According to r2SCAN meta-GGA, monoclinic zinc succinate (ZnH$_{4}$C$_{4}$O$_{4}$) (C2/c) has a pressure coefficient of the band gap dE_g/dP of -419 meV/GPa, a calculated volume deformation potential of the band gap a$_{V}$ of 2.59 eV, a calculated derivative of the smallest direct gap with respect to ln V of 2.31 eV and a bulk modulus (K) of 6.2 GPa. At the r²SCAN+rVV10 level, rhombohedral magnesium telluride (MgTe) (R-3m) shows a pressure coefficient of the band gap dE_g/dP of -296 meV/GPa, a calculated volume deformation potential of the band gap a$_{V}$ of 4.82 eV, a calculated derivative of the smallest direct gap with respect to ln V of 1.78 eV and a bulk modulus (K) of 16.3 GPa. According to r2SCAN meta-GGA, monoclinic YKSiS$_{4}$ (P2$_{1}$) has a pressure coefficient of the band gap dE_g/dP of -41.9 meV/GPa, a calculated volume deformation potential of the band gap a$_{V}$ of 1.08 eV, a calculated derivative of the smallest direct gap with respect to ln V of 0.95 eV and a bulk modulus (K) of 25.8 GPa. According to r²SCAN+rVV10, monoclinic C$_{6}$H$_{15}$ClN$_{2}$O (P2$_{1}$) has a pressure coefficient of the band gap dE_g/dP of 19.1 meV/GPa, a calculated volume deformation potential of the band gap a$_{V}$ of -0.24 eV, a calculated derivative of the smallest direct gap with respect to ln V of -0.36 eV and a bulk modulus (K) of 12.3 GPa. Experimentally, SnTe (cubic, Fm-3m) has a bulk modulus of 44.7 GPa (single crystal, 150 K, from single-crystal elastic constants). According to r²SCAN+rVV10, SnTe (R3m) has a pressure coefficient of the band gap dE_g/dP of -127 meV/GPa, a calculated volume deformation potential of the band gap a$_{V}$ of 4.57 eV, a calculated derivative of the smallest direct gap with respect to ln V of 4.33 eV and a bulk modulus (K) of 36.0 GPa. According to r2SCAN meta-GGA, orthorhombic GaLiCl$_{3}$ (Pnma) has a pressure coefficient of the band gap dE_g/dP of 10.6 meV/GPa, a calculated volume deformation potential of the band gap a$_{V}$ of -0.22 eV, a calculated derivative of the smallest direct gap with respect to ln V of -0.80 eV and a bulk modulus (K) of 20.8 GPa. At the r²SCAN+rVV10 level, triclinic C$_{32}$H$_{24}$Br$_{4}$N$_{8}$O$_{10}$Zn (P-1) shows a pressure coefficient of the band gap dE_g/dP of -46.0 meV/GPa, a calculated volume deformation potential of the band gap a$_{V}$ of 0.78 eV, a calculated derivative of the smallest direct gap with respect to ln V of 0.62 eV and a bulk modulus (K) of 16.9 GPa. At the r2SCAN meta-GGA level, rhombohedral TaAuF$_{6}$ (R-3) shows a pressure coefficient of the band gap dE_g/dP of -40.7 meV/GPa, a calculated volume deformation potential of the band gap a$_{V}$ of 0.59 eV, a calculated derivative of the smallest direct gap with respect to ln V of 0.60 eV and a bulk modulus (K) of 14.5 GPa. According to r2SCAN meta-GGA, tetragonal CuAgSr$_{2}$Se$_{2}$F$_{2}$ (P-4m2) has a pressure coefficient of the band gap dE_g/dP of 58.9 meV/GPa, a calculated volume deformation potential of the band gap a$_{V}$ of -3.61 eV, a calculated derivative of the smallest direct gap with respect to ln V of -3.61 eV and a bulk modulus (K) of 61.3 GPa. At the r2SCAN meta-GGA level, rhombohedral V$_{2}$Sr$_{2}$BaO$_{8}$ (R-3m) shows a pressure coefficient of the band gap dE_g/dP of 15.2 meV/GPa, a calculated volume deformation potential of the band gap a$_{V}$ of -1.29 eV, a calculated derivative of the smallest direct gap with respect to ln V of -1.20 eV and a bulk modulus (K) of 84.7 GPa. At the r2SCAN meta-GGA level, cubic Mg$_{2}$Na$_{2}$P$_{3}$O$_{9}$N (P2$_{1}$3) shows a pressure coefficient of the band gap dE_g/dP of 86.4 meV/GPa, a calculated volume deformation potential of the band gap a$_{V}$ of -6.41 eV, a calculated derivative of the smallest direct gap with respect to ln V of -6.36 eV and a bulk modulus (K) of 74.2 GPa. At the r2SCAN meta-GGA level, RbCaCuH4 (P21/m) shows a pressure coefficient of the band gap dE_g/dP of 25.5 meV/GPa, a calculated volume deformation potential of the band gap a$_{V}$ of -0.58 eV, a calculated derivative of the smallest direct gap with respect to ln V of -0.78 eV and a bulk modulus (K) of 22.9 GPa.